Calculated properties

Formula; Symmetry; System; Method; Work function [eV]; observed
ZrTa2C3; Immm; (010) surface, 9.1 Å film; LDA; 3.53; -
Ti2Ni2In (100); P42/mnm; 3.4 Å film; PBEsol; 3.99; -
CoTe2; P-3m1; sheet, 3 layers; PBE+D2; 4.84; -
Sr (001); Fm-3m; 12.0 Å film; PBE; 2.47; Sr (Fm-3m): work function = 2.74 eV (approximate, photoelectric threshold)
CoNiSi2; -; slab model of the (110) surface, about 9 Å thick ({110} on the underlying tetragonal axes), with Au for the outermost Co; PBEsol; 4.88; -
TaGe2; P6222; (0001) surface, 11.3 Å film; optB88-vdW; 4.51; -
IrAuIn4 (11-20); R-3m; 9.2 Å film; PBE; 4.25; -
MgCd3S4 (010); P21/m; 5.7 Å film; r²SCAN; 4.90; -